Calculated properties

Formula & Space group & Case & Functional & Remark & Result \\
\hline
hexagonal Y$_2$Zn$_6$Ge$_3$ & P$\bar{6}$2m & (10$\bar{1}$0) slab, 19.4 Å thick film & r²SCAN+rVV10 & - & density of states within about 0.2 eV of the Fermi level 0.277 states/eV per atom \\
monoclinic Ba$_3$Au$_4$Cu$_2$ & C2/m & - & GGA-PBEsol & - & lowest optical phonon at the zone centre (negative if imaginary) 39.51 cm⁻¹ \\
trigonal AgCu$_8$In$_3$ & P3m1 & Ge$_{In}$ (next to 3 Ag, 12 Cu and 1 In), substitution level 1/9 & r²SCAN & - & substitution energy 0.87 eV \\
trigonal TiSn$_2$S$_6$ & P$\bar{3}$1m & - & rev-vdW-DF2 & doubtful: the average over energy may be far from the value at the Fermi level itself, and can even change the other way & density of states within about 0.4 eV of the Fermi level 0.270 states/eV per atom \\
YGeBi & Cmcm & (001) surface, 8.3 Å film & HSE & - & calculated band gap 0.00 eV \\
rhombohedral Ti$_2$RhN & R$\bar{3}$m & (11$\bar{2}$0) slab, 8.7 Å thick film & r²SCAN & - & mean distance to the nearest neighbour 2.171 Å; distance between the film's outermost nuclei 7.325 Å; shortest distance between two atoms 1.974 Å \\
PuH2 & Fm-3m & La substituting for Pu, 1 in 8 & r²SCAN-L & not the ground state & density of states within about 0.4 eV of the Fermi level 0.855 states/eV per atom; spin polarisation near the Fermi level 65.22 %; net spin moment of the cell 36.59 μB; largest spin moment on one atom 5.163 μB \\
orthorhombic LaCu$_{10}$In & Pmmm & neutral V$_{Cu}$ (site 5 of 5), cell size N$_{atoms}$ = 24 & optPBE-vdW & - & density of states within about 0.4 eV of the Fermi level 0.418 states/eV per atom \\
orthorhombic Au$_5$Sb$_3$ & Pmm2 & - & GGA-PBEsol & doubtful & density of states within about 0.4 eV of the Fermi level 0.350 states/eV per atom \\
triclinic MgHfZn$_{11}$ & P$\bar{1}$ & Li$_{Zn}$ (site 5 of 7), substitution level 1/22 & r²SCAN & - & substitution energy -0.20 eV \\
monoclinic MgZn$_2$V$_2$O$_8$ & C2/m & - & PET-OMAD-S+D3(BJ) (machine-learned potential) & - & volume 10.7 Å³/atom \\
orthorhombic VOF & Pnma & (100) slab, 10.5 Å thick film & HISS & doubtful: it includes the strain energy of another functional's geometry & surface energy 0.86 J/m2 \\
KCdAs & P4/nmm & (100) surface, 11.3 Å film & PET-OMat-S (machine-learned potential) & - & surface energy 0.35 J/m2 \\
monoclinic Cs$_3$KAg$_2$As$_2$ & Pm & - & r²SCAN & - & bulk modulus 19 GPa \\
monoclinic Sc$_2$V$_3$O$_8$ & C2/m & (100) slab, 5.0 Å thick film & r²SCAN & - & surface energy 1.68 J/m2 \\
monoclinic Sn$_2$Te$_5$ & C2/m & (010) slab, 8.6 Å thick film & BEEF-vdW & - & electron affinity 4.25 eV \\